Computed values

compound  space group  case  theory  remark  direction-averaged surface stress (tensile positive) [N/m]
ordered Cd0.25Zn0.75Se  P-4m2  (001) slab, terminated by a half layer of Zn over Se, Zn, Se and Cd  r²SCAN+rVV10  -  -0.1
Pt2Mg2Ba  I4/mmm  (101) slab, terminated by a half layer of Ba over Mg  r2SCAN  -  0.9
Y12Ni6Sn  Im-3  (100) surface, ending in Ni over 4 Y and Y4Ni4Sn  r2SCAN  -  0.6
Ba2InSn  P21/m  (100) surface, ending in In over Ba  r2SCAN  -  0.0
PdScSi  Pnma  (001) slab, terminated by Sc over Si  r2SCAN  -  1.4
CrZrSi  Pnma  (001) slab, terminated by Zr over Si  r2SCAN  -  0.6
EuTl3  Pm-3m  (111) surface, ending in EuTl3 over EuTl3  r2SCAN  -  0.6
Al3Y9O2  P-3m1  (0001) slab, terminated by Y3Al over O  r2SCAN  -  1.2
Ti3Ca2O8  C2/m  (31-1) slab, terminated by 2 O over Ti  r2SCAN  -  0.7
KNOF2  Pnma  (100) slab, terminated by N over O  r2SCAN  -  0.0
Zn5Cu2Ni  I4/mmm  (114) slab, terminated by Zn5Cu2Ni over Zn5Cu2Ni  r2SCAN  -  3.2
Ga5Ni  I4/mcm  (101) slab, terminated by a half layer of Ga over Ga, Ni, Ga, 3 Ga and Ga  r2SCAN  -  1.7
Cd3TeSe2  Fdd2  (100) slab, terminated by Cd over CdTeSe2  r²SCAN+rVV10  -  0.3
D022 Ga3Ta  -  (112) slab, terminated by Ga3Ta over Ga3Ta  r2SCAN  -  3.7
AlZn2CuSe4  I-42m  (101) slab, terminated by a half layer of Cu over Se  r2SCAN  -  -0.1
Ag5LaBa2S6  C2/m  (10-1) slab, terminated by Ag over AgS  r2SCAN  -  -0.4
Al2ErGe2  P-3m1  (0001) slab, terminated by Al over Ge  r2SCAN  -  2.2
SmRb3P2S8  P21  (001) slab, terminated by Rb over S  r²SCAN+rVV10  4f levels left out  0.0
Ga2CuY2  C2/m  (20-1) slab, terminated by Y over YGa  r2SCAN  -  1.2
RhSc6Te2  P-62m  (10-10) slab, terminated by Sc over Te  r2SCAN  -  -0.6
Au3SnSb2  I4/mmm  (101) surface, ending in half a plane of Sn over Au  r2SCAN  -  -0.7
B2 RuZr  -  (100) slab, terminated by a half layer of Ru over Zr  r2SCAN  -  1.8
InMgYTe3  Cmcm  (130) slab, terminated by Mg over In  r²SCAN+rVV10  -  0.2
MnScAsO  P4/nmm  (102) slab, terminated by MnO over As  r2SCAN  -  1.6
GaCd2CuSe4  I-42m  (001) slab, terminated by a half layer of Cd over 2 Se  r²SCAN+rVV10  -  0.2
IrY3O6  R-3  (10-11) slab, terminated by a half layer of Ir over O and O  r2SCAN  -  -0.6
AlPtTi  P63/mmc  (10-12) slab, terminated by PtAl over 2 Ti  r2SCAN  -  1.8
AlHf2N  R-3m  (10-11) slab, terminated by a half layer of Al over Hf  r2SCAN  -  1.7
ordered Hg0.5Cd0.5Te  P-4m2  (001) slab, terminated by a half layer of Hg over Te  r²SCAN+rVV10  -  0.2
SnAg2SrSe2S2  C2  (10-1) slab, terminated by SeS over Ag  r²SCAN+rVV10  -  1.0
C16H12NiO12  P-1  (1-11) slab, terminated by H2O (out of H2O2) over a half layer of H, O (out of H2O2) and H2O  r²SCAN+rVV10  -  0.2
FeTm6Sb2  P-62m  (10-10) slab, terminated by Tm over Sb  r²SCAN+rVV10  -  0.0